At the r²SCAN+rVV10 level, a single Co adatom at a B step (with a triangular microfacet) of Ag(111) shows a first-neighbor distance to Ag at the foot of the step of 2.54 angstrom, a Bader partial charge at the base of the step of 0.24 e and a Hirshfeld local magnetic moment magnitude at the bottom of the step of 2.11 μB.